First-principles data

[r²SCAN+rVV10] Ba3SnO (space group No. 74): volume-normalised absorption cross-section of a small spherical particle in water over 400–700 nm = 18 μm²/μm³, volume-normalised absorption cross-section of a small spherical particle in water over 700–1350 nm = 5.3 μm²/μm³
[r²SCAN+rVV10] C16H16BClFeO3 (space group No. 2), 57Fe Mössbauer spectrum: Fe Mössbauer isomer shift with respect to α-iron = -0.19 mm/s, quadrupole splitting ΔEQ of Fe = 1.64 mm/s, main component Vzz of the EFG tensor at Fe = 9.29 ×10²¹ V/m², asymmetry parameter of the electric field gradient at Fe = 0.62
[r²SCAN] La2Pd3P4 (space group No. 115) (remark: metallic, and in good metals electrons carry most of the heat): Pugh's ratio B/G = 2.04, speed of sound (longitudinal) = 5.25 km/s, shear sound velocity = 2.86 km/s, average speed of sound = 3.19 km/s, θ_Debye = 356 K, κ_min = 0.86 W/m·K
[r²SCAN] RhPt3Zn (space group No. 63): N(EF) including spin-orbit coupling = 0.83 per eV per atom, binding energy per atom relative to free atoms (SOC included) = 4.69 eV/atom
[HSE06] BaSr2SbN (space group No. 123): calculated electronic band gap = 0.40 eV
[r²SCAN] Ba6RhPdAg2 (space group No. 14): occupation n_4d per Ag atom = 9.9, centroid of the occupied Ag 4d PDOS (EF = 0) = -4.83 eV
[r²SCAN] NdCrB4 (space group Pbam): minimum B–B interatomic distance = 1.71 Å, nearest-neighbour bond length d(Cr–B) = 2.32 Å, nearest-neighbour bond length d(Nd–B) = 2.71 Å
[r²SCAN] Pt2NbAl (space group No. 194): 11 component of the elastic stiffness tensor in Voigt notation = 344 GPa, 12 component of the elastic stiffness tensor in Voigt notation = 173 GPa, 13 component of the elastic stiffness tensor in Voigt notation = 136 GPa, 33 component of the elastic stiffness tensor in Voigt notation = 410 GPa, 44 component of the elastic stiffness tensor in Voigt notation = 49.2 GPa
[r²SCAN] RbNaPtF6 (space group No. 149): nearest-neighbour bond length d(Pt–F) = 1.95 Å, nearest-neighbour bond length d(Na–F) = 2.30 Å, nearest-neighbour bond length d(Rb–F) = 2.80 Å
[r²SCAN] AgAlSe2 (space group No. 166): ab-plane hole mass = 0.46 m₀, c-axis hole effective mass = 1.1 m₀
[r²SCAN] FrAmF6 (space group No. 148): nearest-neighbour bond length d(Am–F) = 2.05 Å, nearest-neighbour bond length d(Fr–F) = 3.17 Å
[r²SCAN] Sc3VO (space group No. 123): Fermi-level DOS projected onto Sc 3d orbitals (per eV per Sc atom) = 0.62, Fermi-level DOS projected onto V 3d orbitals (per eV per V atom) = 0.33, Fermi-level DOS projected onto O 2p orbitals (per eV per O atom) = 0.011
[r²SCAN+U] CsFeOsO6 (space group No. 149): main component Vzz of the EFG tensor at Cs = -7.56 ×10²¹ V/m², asymmetry parameter of the electric field gradient at Cs = 0.00, size of the Cs NMR quadrupolar coupling CQ = 0.627 MHz, highest nuclear quadrupole resonance frequency of cesium = 0.134 MHz, main component Vzz of the EFG tensor at Fe = -0.64 ×10²¹ V/m², asymmetry parameter of the electric field gradient at Fe = 0.10
[r²SCAN] PrRu4Sb12 (space group Im-3): volume = 23.9 Å3/atom
[r²SCAN+rVV10] C4H9Br2NO2Pb2 (space group No. 2): occupation n_6p per Pb atom = 1.1, lead 6p band centre (filled states only, valence band top at zero) = -2.52 eV, occupation n_2p per C atom = 2.8, carbon 2p band centre (filled states only, valence band top at zero) = -5.47 eV, occupation n_2p per O atom = 4.7, oxygen 2p band centre (filled states only, valence band top at zero) = -3.27 eV
[r²SCAN] BaNiZn4 (space group No. 71): size of the Ni NMR quadrupolar coupling CQ = 20.4 MHz, highest nuclear quadrupole resonance frequency of nickel = 11.2 MHz